{"compound": "trigonal SnNa2F6", "space_group": "No. 162", "method": "PET-MAD-S 1.6 (machine-learned potential)", "shear modulus (Hill average) [GPa]": 25.03, "Young's modulus (Hill average) [GPa]": 64.24, "elastic constant C11 [GPa]": 71.10, "elastic constant C12 [GPa]": 30.13, "elastic constant C13 [GPa]": 41.90, "elastic constant C33 [GPa]": 78.77}
{"compound": "Zn4As2IBr", "space_group": "I-4", "system": "+0.8% biaxial strain in the (100) plane", "method": "MACE-MPA-0 (machine-learned potential)", "volume [Å³/atom]": 27.5}
{"compound": "monoclinic Cu3Ag2Ni", "space_group": "No. 10", "method": "SevenNet-l3i5 (machine-learned potential)", "formation energy [eV/atom]": 0.12}
{"compound": "cubic Co4N", "space_group": "No. 221", "method": "r²SCAN+SOC", "calculated band gap [eV]": 0.00}
{"compound": "triclinic Hg4Mg2Se3S3", "space_group": "No. 1", "method": "DFT-r2SCAN", "calculated band gap [eV]": 0.84}
{"compound": "orthorhombic InLa2Te", "space_group": "No. 63", "method": "DFT-PBEsol", "calculated band gap [eV]": 0.00}
{"compound": "CuGaW2O6", "space_group": "R3", "method": "DFT-r2SCAN", "remark": "without LO-TO splitting", "highest zone-center phonon [cm-1]": 670}
{"compound": "monoclinic Rb2K2NaF5", "space_group": "No. 12", "method": "DFT-r2SCAN", "remark": "without LO-TO splitting", "highest zone-center phonon [cm-1]": 281}
{"compound": "rhombohedral BiRbSe2", "space_group": "No. 166", "method": "DFT-PBEsol", "remark": "doubtful", "hole mass (harmonic mean over directions) [m_e]": 0.737}
{"compound": "zinc-blende BP", "method": "DFT-r2SCAN", "lattice constant a [Å]": 4.537, "density [g/cm³]": 2.973, "mean distance to the nearest neighbour [Å]": 1.964, "shortest distance from B to its first shell of neighbours [Å]": 1.964, "longest distance from B to its first shell of neighbours [Å]": 1.964, "experiment": "a = 4.538 Å, density = 2.9 g/cm³ (cubic, 298 K)"}
{"compound": "Ga7As6N", "space_group": "I-4m2", "method": "DFT-r2SCAN", "lowest optical phonon at the zone centre (negative if imaginary) [cm⁻¹]": 49.64, "mean lattice thermal conductivity at 300 K [W/(m K)]": 7.047, "lattice thermal conductivity across the c axis at 300 K [W/(m K)]": 8.076, "mean lattice thermal conductivity at 300 K with a single isotope of each element [W/(m K)]": 7.099}
{"compound": "hexagonal NiRu5", "space_group": "No. 187", "system": "+1.2% uniaxial strain parallel to [1-100]", "method": "DFT-r2SCAN", "remark": "without LO-TO splitting", "highest zone-center phonon [cm-1]": 268}
{"compound": "trigonal Zn3MgSe2Te2", "space_group": "No. 156", "system": "P = 8 GPa", "method": "DFT-r2SCAN", "calculated band gap [eV]": 1.56}
{"compound": "Zn2Sn2SeTe3", "space_group": "R3m", "method": "DFT-PBEsol", "formation energy [eV/atom]": -0.26}
{"compound": "FeCo2In2Ga2", "space_group": "Fmmm", "method": "DFT (LDA)", "magnetic moment [μB/atom]": 0.00}
{"compound": "rhombohedral SnBi2CaO6", "space_group": "No. 146", "method": "AM05", "electron effective mass [m_e]": 1.03}
{"compound": "tetragonal Ru5NiCo2", "space_group": "No. 139", "method": "SevenNet-0 (machine-learned potential)", "bulk modulus [GPa]": 245}
{"compound": "tetragonal VTiGe", "space_group": "No. 139", "method": "PET-OMat-S (machine-learned potential)", "formation energy [eV/atom]": -0.57}
{"compound": "orthorhombic Na2RbH3", "space_group": "No. 71", "method": "r²SCAN+D3(BJ)", "hole mass (harmonic mean over directions) [m_e]": 1.720}
{"compound": "cubic KCsSe", "space_group": "No. 216", "method": "DFT-PBEsol", "volume [Å³/atom]": 42.5}
{"compound": "orthorhombic ZnMg", "space_group": "No. 63", "method": "DFT-HSE06", "remark": "doubtful: it includes the strain energy of another functional's geometry", "formation energy [eV/atom]": -0.06, "experiment": "ZnMg (phase not stated): formation enthalpy = -17.6 kJ/mol"}
{"compound": "monoclinic ZnAg2SiSSe3", "space_group": "No. 8", "system": "-0.8% (100) biaxial strain", "method": "PET-OMAD-S (machine-learned potential)", "volume [Å³/atom]": 22.4}
{"compound": "trigonal Zr2S", "space_group": "No. 164", "method": "vdW-DF-cx", "volume [Å³/atom]": 19.9}
{"compound": "WTiS2Se2", "space_group": "R3m", "method": "r²SCAN+rVV10", "volume [Å³/atom]": 19.9}
{"compound": "tetragonal InCa2", "space_group": "No. 139", "method": "OFR2", "calculated band gap [eV]": 0.00}
{"compound": "tetragonal Zr2GeSnO8", "space_group": "No. 82", "method": "DFT-r2SCAN", "remark": "doubtful", "hole mass (harmonic mean over directions) [m_e]": 3.355}
{"compound": "rhombohedral Ca3SrS4", "space_group": "No. 166", "method": "LAK", "formation energy [eV/atom]": -2.47}
{"compound": "TiPdGe", "space_group": "P-62m", "system": "+1% uniaxial strain along [11-20], other dimensions held", "method": "N12", "density of states within about 0.2 eV of the Fermi level [states/eV per atom]": 0.494, "energy relative to the unstrained cell [meV/atom]": 1.027, "uniaxial stress, positive in tension [GPa]": 2.542}
{"compound": "tetragonal Al4Ti2Sc", "space_group": "No. 139", "method": "DFT-HSE06", "remark": "doubtful: it includes the strain energy of another functional's geometry", "formation energy [eV/atom]": -0.46}
{"compound": "orthorhombic HgMg2STe2", "space_group": "No. 44", "method": "mBEEF", "calculated band gap [eV]": 1.43}
{"compound": "monoclinic HgBeS2", "space_group": "No. 8", "system": "+0.75% (001) biaxial strain", "method": "DFT-HSE06", "calculated smallest direct gap [eV]": 2.087}
{"compound": "monoclinic PbCa3Te2Br4", "space_group": "No. 6", "method": "rVV10", "electron effective mass [m_e]": 0.44}